Simulation summary

[rVV10] Ta2WMoSe8 (No. 156), antimony substituting for tantalum (Sb_Ta) (site 2 of 2), site fraction 1/6: density of states within about 0.4 eV of the Fermi energy = 0.335 states/eV per atom
[AM05] Co2AuSn (Pmmm), In substituting for Au, under +1% of biaxial strain in the (100) plane ({110} on the underlying tetragonal axes), 25% In: density of states within about 0.4 eV of the Fermi energy = 1.162 states/eV per atom, spin polarization near the Fermi level = -27.59 %, total spin moment per cell = 2.428 μB, highest spin moment of any atom = 0.343 μB